monoclinic ZrNbMoN3 in P21/m, ε_[001] = +2%, uniaxial | PBEsol | unit-cell parameter a 5.136 Å | unit cell dimension b 5.502 Å | lattice parameter c 5.259 Å | density 8.344 g/cm3 | average nearest-neighbor distance 2.177 Å | d_min(N–first shell) 2.154 Å
monoclinic Ba6Y2Fe4O15 in C2 | PBE+U | unit-cell parameter a 18.51 Å | unit cell dimension b 6.044 Å | lattice parameter c 8.143 Å | lattice angle β of the conventional cell 91.10 degrees
ordered Mg0.5Cd0.5Cl2, sheet, uniaxially strained in-plane by +2%, normal to a shortest lattice vector | PBEsol | unit-cell parameter a 6.390 Å | unit cell dimension b 7.605 Å | average nearest-neighbor distance 2.528 Å | thickness between the outermost atoms 2.813 Å | d_min(Cd–first shell) 2.603 Å | longest Cd–neighbour distance in the first coordination sphere 2.646 Å
C14 HfFe2 in P63/mmc, at 5 GPa | PBE | unit-cell parameter a 4.889 Å | lattice parameter c 7.948 Å | density 11.72 g/cm3 | average nearest-neighbor distance 2.567 Å | d_min(Fe–first shell) 2.421 Å | longest Fe–neighbour distance in the first coordination sphere 2.468 Å; vs measured: HfFe2 (MgZn2 type (C14), P63/mmc) at ambient pressure: a = 4.978, c = 8.137 Å
PdAuAgBi in R-3m, at 5 GPa | PBE | unit-cell parameter a 4.739 Å | lattice parameter c 23.36 Å | density 13.60 g/cm3 | average nearest-neighbor distance 2.893 Å
trigonal ordered In0.5Ga0.5P0.5As0.5 in P3m1 | PBE | unit-cell parameter a 4.124 Å | lattice parameter c 20.49 Å | density 4.794 g/cm3 | average nearest-neighbor distance 2.497 Å
tetragonal EuZrS2F2 in P4mm | PBEsol | unit-cell parameter a 3.660 Å | lattice parameter c 6.883 Å | density 6.220 g/cm3 | average nearest-neighbor distance 2.486 Å
chalcopyrite CuInSe2 in I-42d | PBE | unit-cell parameter a 5.872 Å | lattice parameter c 11.82 Å | density 5.481 g/cm3 | average nearest-neighbor distance 2.500 Å | d_min(In–first shell) 2.658 Å | longest In–neighbour distance in the first coordination sphere 2.658 Å; vs measured: a = 5.782, c = 11.62 Å (tetragonal), density = 5.77 g/cm³ (chalcopyrite)